DFT results

Crystal, Space group, Method, Result
alpha-Pr, -, DFT-r2SCAN, mean Pr Bader volume 36.7 Å^3
La2NiP2, P63/mmc, DFT-r2SCAN, mean La Bader volume 21.5 Å^3; mean Ni Bader volume 15.5 Å^3; mean P Bader volume 26.9 Å^3
ordered Sr₀.₅Ca₀.₅S, #123, r2SCAN+rVV10, mean Sr Bader volume 17.8 Å^3; mean Ca Bader volume 14.1 Å^3; mean S Bader volume 34.3 Å^3
Ca₃Mg₂Al, #65, DFT-r2SCAN, mean Ca Bader volume 17.1 Å^3; mean Mg Bader volume 38.2 Å^3; mean Al Bader volume 47.0 Å^3
Ta₂O₅, #12, DFT-r2SCAN, mean Ta Bader volume 9.4 Å^3; mean O Bader volume 15.1 Å^3
FeCo2Zn, P4/mmm, DFT-r2SCAN, mean Fe Bader volume 11.1 Å^3; mean Co Bader volume 11.9 Å^3; mean Zn Bader volume 11.4 Å^3
BaAgAu₁₀, #47, DFT-r2SCAN, mean Ba Bader volume 24.7 Å^3; mean Ag Bader volume 21.5 Å^3; mean Au Bader volume 20.6 Å^3
Ti₄Nb₃Bi, #123, DFT-r2SCAN, mean Ti Bader volume 12.9 Å^3; mean Nb Bader volume 22.4 Å^3; mean Bi Bader volume 28.0 Å^3